Simulation summary

free-standing porous h-BN monolayer (one six-atom ring missing, 6 edge atoms capped with one H each) interacting with a single NH₃ molecule, at the TS for diffusion through the layer | r²SCAN+rVV10 (remark: the gas bonds to the opening on its way, and may stay there; the molecule can also react with the sheet) | mean in-plane displacement of the closest H atoms away from the guest (opening widening) 0.14 Å | mean in-plane displacement of the closest B atoms away from the guest (opening widening) 0.14 Å
single N₂ molecule on pristine free-standing 2D SiO₂ (hexagonal bilayer), at the TS for diffusion through the layer | r²SCAN+rVV10 | mean in-plane displacement of the closest O atoms away from the guest (opening widening) 0.06 Å | mean in-plane displacement of the closest Si atoms away from the guest (opening widening) 0.02 Å